Calculated properties

According to r2SCAN, a (010) slab of Ti3Ir2NiIn2Al (thickness ≈ 13 Å, indices referred to the ordered cell, Ga substituted for the outermost In) has a work function of 4.28 eV.
At the r2SCAN level, Cd substituting for Ga (next to 3 As and 1 P) in Ga3Al2P2As3 (space group C2) (1 in 9) shows a substitution energy of 1.55 eV.